crystal, space group, case, functional, remark, result
SiO₂(0001) (α-quartz) with a surface hydroxyl density of 9.7 nm⁻² in the form of geminal silanols, -, "etch step (*O)2Si(OH)2 + HF(g) + H2O(g) → (*O)2SiF(OH) + H2O(g) + H2O(g) (HF replacing OH, with H2O as the proton's relay), 1.44 nm² cell", transition-state theory on HSE06-D3(BJ)//r²SCAN+rVV10, r2SCAN+rVV10 missed its lab check on barriers; the products lie above the transition state, log10 of the kinetic constant in s⁻¹ for the adsorbed molecule passing over the barrier at 25 °C -2.5; log10 of the kinetic constant in s⁻¹ for the adsorbed molecule passing over the barrier at 250 °C 3.2; log10 of the kinetic constant in s⁻¹ for the adsorbed molecule passing over the barrier at 600 °C 6.2
CH3OH adsorbed on Ru(10-15), -, -, RPBE//rev-vdW-DF2, the same calculation in rev-vdW-DF2 missed its lab check, "adsorption energy ΔE_ads (exothermic negative) -0.41 eV; formation energy taking CH₄(g), H₂O(g) and H₂(g) as reference states 0.88 eV"
diamond cubic silicon, No. 227, "nearest-neighbor Sb_Si–Nᵢ pair, charge +1, spin 1/2, about Cs symmetry, nucleus: Si with 4 Si at 2.33 to 2.36 Å, 3.72 Å from the atom with the most spin, mean of 2 alike", HSE06 hybrid DFT, sensitive to the k-mesh; the isotropic part lacks core polarization, smallest-magnitude principal value of the ²⁹Si hyperfine tensor -20.1 MHz; ²⁹Si A-tensor principal component of second-largest magnitude -20.9 MHz; largest-magnitude principal value of the ²⁹Si hyperfine tensor -31.5 MHz
gas-phase dissociative ionization e⁻ + TiCpBr2 → TiCpBr + Br⁺ + 2 e⁻, -, -, B2GP-PLYP-D3(BJ)//ωB97X-D3(BJ), not checked against measurements, thermochemical threshold at 0 K 15.52 eV
InGaZnO4, P2/m, "N on O's site next to a vacancy of In, Ga and Zn ordered in rows, charge +2, on the In site with 6 O at 2.15 to 2.21 Å and the O site with 1 Ga at 1.94 Å and 3 In at 2.21 to 2.23 Å", r2SCAN meta-GGA, -, Bader atomic charge at a single O site (distance to defect centre: 3.8 Å) -1.30 e; Bader atomic charge at a single Zn site (distance to defect centre: 4.0 Å) 1.31 e; Bader atomic charge at a single O site (distance to defect centre: 4.8 Å) -1.30 e
molybdenum, No. 229, "vacancy-mediated Nb diffusion, on Mo's site, paired with a vacancy of Mo", r2SCAN meta-GGA, this method missed its lab check on differences between solutes, "activation energy for diffusion including vacancy formation, thermal equilibrium vacancies 4.49 eV; activation energy for diffusion with a frozen-in vacancy concentration 1.38 eV"
pristine monoclinic HfO₂(1̄11), -, "C atom (in C6H16NSi; bonded to H, N and 2 C; one of 2 alike) of reacted SiH3(NiPr2) (split into C6H16NSi (on O) and H (on Hf)), coverage 0.76 per nm²", r²SCAN+rVV10, other products may be lower, interatomic distance between bonded C and H atoms 1.09 Å; interatomic distance between bonded C and N atoms 1.48 Å; d(C–C) 1.53 Å; height relative to the topmost heavy atom of the surface before adsorption 2.3 Å